First-principles data

Al<sub>6</sub>As<sub>5</sub>Sb (Pm, no. 6), neutral Al-site vacancy (V<sub>Al</sub>) (site 2 of 6), periodic cell with 24 atoms; r2SCAN0; computed gap between filled and empty levels 0.000 eV
ordered BiSbS<sub>1.5</sub>Se<sub>1.5</sub>, P on the Sb site (P<sub>Sb</sub>) (6-fold site) in a sheet, 1 out of 12; r2SCAN (remark: doubtful); ionization potential 5.6 eV
chalcopyrite zinc tin arsenide, Si on the As site (Si<sub>As</sub>), 1 out of 16; PBEsol; substitution energy 1.1 eV
Zr<sub>2</sub>ZnSi (Amm2, no. 38); PBEsol; volume 18 Å³/atom
Co<sub>3</sub>Ag<sub>2</sub>Cu<sub>2</sub> (R3m, no. 160); PBEsol+DMFT; largest lasting moment of a d shell in the paramagnet 1.219 μB; largest instantaneous moment of a d shell 1.732 μB; mass enhancement of the quasiparticles 3.097
ZnN<sub>2</sub>H<sub>4</sub>Te (P2<sub>1</sub>, no. 4), neutral H-site vacancy (V<sub>H</sub>) (site 3 of 4), periodic cell with 32 atoms; r2SCAN+rVV10 (remark: doubtful); computed widest gap near the Fermi level 1.457 eV
HfSnS2Te2 (P3m1), neutral Te-on-S antisite (site 1 of 4), 36-atom cell; OFR2; density of states within about 0.4 eV of the Fermi level 0.331 states/eV per atom
Ca<sub>2</sub>AuNi<sub>3</sub>Ge<sub>4</sub> (P-4m2, no. 115), neutral Ge on the Ni site (Ge<sub>Ni</sub>) (4-fold site), 30-atom cell, μ<sub>i</sub> = μ<sub>i</sub>(pure element); r2SCAN; formation energy 0.2 eV
ordered Mg<sub>0.25</sub>Zn<sub>0.75</sub>O (P2<sub>1</sub>/m, no. 11), (010) surface, film thickness 4.5 Å; r2SCAN+D3(BJ); surface energy 2.3 J/m2
TaRu<sub>2</sub> (I4<sub>1</sub>/amd, no. 141), (101) surface, film thickness 7.6 Å; HSE06; work function 4.4 eV
Zr<sub>4</sub>FeAg, slab model of the (110) surface, thickness ≈ 9 Å, Ti substituted for the outermost Zr; HSE06; computed band gap 0.0 eV
Cs<sub>2</sub>ZrCl<sub>4</sub>Br<sub>2</sub> (C2/m, no. 12); HSE06; computed widest gap near the Fermi level 4.473 eV; computed gap between filled and empty levels 4.473 eV
Ni<sub>9</sub>Zn<sub>2</sub>Sb (P4/mmm, no. 123), Pb on the Sb site (Pb<sub>Sb</sub>), 1 out of 4; r2SCAN; lattice constant a 3.621 Å; lattice constant c 10.62 Å; mean distance from the doped site to its 12 nearest neighbours 2.633 Å; change in volume per atom 0.600 %
SrPb<sub>4</sub>Se<sub>5</sub> (Immm, no. 71), (010) surface, film thickness 12.2 Å; PET-OMAD-S (machine-learned potential); surface energy 0.2 J/m2
Ta2MoMn (P4/mmm), (110) surface, 11.0 Å film; PBEsol; work function 4.6 eV
PbSn<sub>2</sub>S<sub>2</sub>Se (P2<sub>1</sub>, no. 4), neutral Se on the S site (Se<sub>S</sub>), 24-atom cell, μ<sub>i</sub> = μ<sub>i</sub>(pure element); r2SCAN (remark: doubtful: it includes the strain energy of another functional's geometry); formation energy 0.1 eV
gamma-Y2Si2O7 (P21/c), Sc substituting for Y, 1 in 8; r2SCAN; lattice constant a 4.695 Å; lattice constant b 10.77 Å; lattice constant c 5.550 Å; mean distance from the doped site to its 6 nearest neighbours 2.142 Å; change in volume per atom -1.701 %
LiRhS<sub>2</sub> (P-3m1, no. 164), (10-10) surface, film thickness 12.4 Å; SCAN (remark: doubtful: it includes the strain energy of another functional's geometry); surface energy 1.0 J/m2
TiSi<sub>2</sub> (titanium disilicide) (P3<sub>2</sub>12, no. 153), Ga on the Ti site (Ga<sub>Ti</sub>), 1 out of 9; PBEsol; substitution energy 3.3 eV
Ca<sub>2</sub>Zn<sub>4</sub>AlGe<sub>3</sub> (P-4m2, no. 115); r2SCAN; lattice constant a 4.173 Å; lattice constant c 10.84 Å
Sr<sub>2</sub>SnO<sub>4</sub> (strontium orthostannate) (P4<sub>2</sub>/ncm, no. 138), Cd on the Sn site (Cd<sub>Sn</sub>), 1 out of 4; r2SCAN+D3(BJ)-ATM; substitution energy 5.7 eV
Y<sub>2</sub>Pt<sub>2</sub>Pd<sub>4</sub>B (I4/mmm, no. 139); HSE06; density of states within about 0.4 eV of the Fermi level 0.293 states/eV per atom
FeIr<sub>7</sub> (I4/mmm, no. 139), Cu on the Fe site (Cu<sub>Fe</sub>), 1 out of 4; PBEsol; substitution energy 0.8 eV
LaAuAs (P3m1, no. 156), (11-20) surface, film thickness 6.6 Å; HISS (remark: doubtful: it includes the strain energy of another functional's geometry); surface energy 0.9 J/m2